Computed values

At the r2SCAN meta-GGA level, Fᵢ-Zn_Ga in wurtzite gallium nitride (charge 0, C1 symmetry, atom: the defect's F, with 1 N and 1 Zn as neighbours) (remark: the structure may be metastable in r2SCAN) shows a valence angle ∠(N–F–Zn) of 138 °.